First-principles data

## Hf2GaSb3 (P-4m2), (111) surface
r2SCAN results
work function φ: 4.44 eV

## ordered CuAlTe1.5S0.5 (C2)
r²SCAN+rVV10 results
enthalpy of formation: -0.51 eV per atom